Task: estimate the r2SCAN meta-GGA result for Sc2Ru2Al [Immm, orthorhombic] (lattice fixed to that of Sc2Co2Al).
Answer: density of states within about 0.2 eV of the Fermi level 0.721 states/eV per atom

Q: What does DFT (PBEsol) give for PtAl4 [R-3m] (on the lattice of NiAl4)?
A: The density of states within about 0.2 eV of the Fermi level is 0.353 states/eV per atom.

Q: What does DFT (PBEsol) give for In2SnSb [R3m, rhombohedral]?
A: The density of states within about 0.2 eV of the Fermi level is 0.457 states/eV per atom, the mean Fermi velocity is 8.008 10⁵ m/s, the shear modulus (Hill average) is 10.34 GPa, the Young's modulus (Hill average) is 28.88 GPa, the elastic constant C11 is 53.16 GPa and the elastic constant C12 is 38.19 GPa.

Task: estimate the DFT-LDA result for VCoGe [P6_3/mmc, hexagonal] ((0001) biaxial strain, ε = -2.4%) (remark: doubtful: the average over energy may be far from the value at the Fermi level itself, and can even change the other way).
Answer: density of states within about 0.2 eV of the Fermi level 1.003 states/eV per atom